Simulation summary

Hf2CoCu3Al2 in No. 156, neutral Al_Cu defect (next to 3 Al, 1 Co, 3 Cu and 4 Hf), 32 atoms/cell by DFT-r2SCAN => mean outward shift of the defect site's first shell of neighbours 0.047 Å, largest shift of a host atom 0.176 Å
CsTe in Pbam by DFT-PBEsol => mean electron effective mass 0.94 electron masses
BaRhCu2 (11-20) surface in No. 166, thickness t = 6.4 Å by DFT-r2SCAN => density of states within about 0.2 eV of the Fermi level 0.644 states/eV per atom
FeRhPdZn in F-43m, (110) surface, 8.4 Å film by r²SCAN+rVV10 => density of states within about 0.2 eV of the Fermi level 0.457 states/eV per atom, largest spin moment on one atom 3.496 μB
Pt2S3Se, two-dimensional (2D) nanosheet by DFT-PBEsol (remark: doubtful) => ionization potential 6.3 eV
HfPtAl in No. 190, Zr_Hf defect, 1 of 12 replaced by DFT-r2SCAN => substitution energy -0.1 eV
Y4InSnC2 in No. 187, Ge_In defect, 1 of 4 replaced by DFT (LDA) => density of states within about 0.4 eV of the Fermi level 0.504 states/eV per atom
In2Ga3AsSb4 in No. 44 by PET-OMAD-S (machine-learned potential) => formation energy -0.1 eV per atom
Ag12Sn2BiSb in No. 139 by TPSS (remark: doubtful: it includes the strain energy of another functional's geometry) => formation energy 0.0 eV per atom
SrTaIr (100) surface in No. 129, thickness t = 11.3 Å by DFT-r2SCAN => mean distance to the nearest neighbour 2.805 Å, distance between the film's outermost nuclei 9.450 Å, shortest distance between two atoms 2.436 Å
Mg3Y4Bi (11-20) surface in No. 166, thickness t = 5.3 Å by HSE12s (remark: doubtful: it includes the strain energy of another functional's geometry) => surface energy 0.9 J/m²
α-B in No. 166, Ni_B defect (7-fold site), 1 of 48 replaced by DFT-HSE06 (remark: doubtful: it includes the strain energy of another functional's geometry) => substitution energy 1.8 eV
Ag3Te2 in P2, Li substituting for Ag (10-fold site), 1 in 18 by PET-OMat-S (machine-learned potential) => substitution energy -1.3 eV
B6P5As in No. 8, Se_P defect (site 2 of 5), 1 of 10 replaced by DFT-PBEsol => substitution energy 2.2 eV
Ag2CdSiSeTe3 in No. 8 by DFT-PBEsol => volume 29 Å³ per atom
Cs2Ru4As3P in No. 38 by DFT-r2SCAN => formation energy -0.6 eV per atom
TiAl3 in I4/mmm by TM => density of states within about 0.4 eV of the Fermi level 0.378 states/eV per atom
ZnMo2O7 in No. 4, W_Mo defect (site 1 of 2), W doping level: 25% by HISS+SOC => computed widest gap near the Fermi level 6.207 eV, computed gap between filled and empty levels 6.207 eV
TiWP2 in P-3m1, neutral Ti interstitial, 36-atom cell by DFT-PBEsol => density of states within about 0.4 eV of the Fermi level 0.456 states/eV per atom
Ta8CoNi3Al12 in R-3m by BEEF-vdW => density of states within about 0.4 eV of the Fermi level 0.637 states/eV per atom, energy of mixing from Ta2NiAl3 and Ta2CoAl3 in the R-3m structure 0.745 meV/atom
CrSi4P4 in P1 by TASK (remark: doubtful: the average over energy may be far from the value at the Fermi level itself, and can even change the other way) => spin polarisation near the Fermi level -96.27 %
SrPtIn4 (110) surface in No. 63, thickness t = 8.8 Å by DFT-HSE06 => work function 3.4 eV
In4TeS3 in No. 6, neutral V_In defect (site 1 of 4), 32-atom supercell, referenced to the pure elements by DFT-PBEsol => formation energy 3.0 eV
Sr2TaO4 in No. 139, neutral V_O defect (next to 1 Ta), 35 atoms/cell by DFT-r2SCAN => density of states within about 0.4 eV of the Fermi level 0.265 states/eV per atom
HfZr3Se6Te2 in No. 156, Br_Se defect (site 2 of 6), 1 of 18 replaced by HSE06+D3(BJ) (remark: doubtful: it includes the strain energy of another functional's geometry) => substitution energy 0.2 eV
Ti2Mo6Al (001) surface in No. 12, thickness t = 9.6 Å by v2-sregTM => density of states within about 0.2 eV of the Fermi level 0.855 states/eV per atom
BaIrPdIn2 (100) surface in No. 129, thickness t = 7.0 Å by r²SCAN+SOC (remark: doubtful: it includes the strain energy of another functional's geometry) => surface energy 0.9 J/m²
MgSc5Ir4 (110) surface in No. 123, thickness t = 8.9 Å by r²SCAN+SOC => density of states within about 0.2 eV of the Fermi level 0.680 states/eV per atom
Mg3N2 (11-20) surface in No. 167, thickness t = 10.8 Å by SevenNet-0 (machine-learned potential) => surface energy 1.3 J/m²
Mo3Ge2Si4 in No. 139, Bi_Ge defect, Bi doping level: 10% by DFT-r2SCAN => density of states within about 0.4 eV of the Fermi level 0.152 states/eV per atom
Ta2O5 in No. 59, Ce_Ta defect, Ce doping level: 25% by PBE0 (remark: doubtful: the moment doesn't fit the electron count, so bands are partly filled on this k-mesh) => computed widest gap near the Fermi level 2.277 eV, computed gap between filled and empty levels 0.000 eV, net spin moment of the cell 0.875 μB, largest spin moment on one atom 0.393 μB [experiment: undoped Ta2O5 (phase not stated): band gap 4.0 eV]
HgCd2 (001) surface in No. 139, thickness t = 13.0 Å by DFT-r2SCAN (remark: doubtful) => density of states within about 0.2 eV of the Fermi level 0.446 states/eV per atom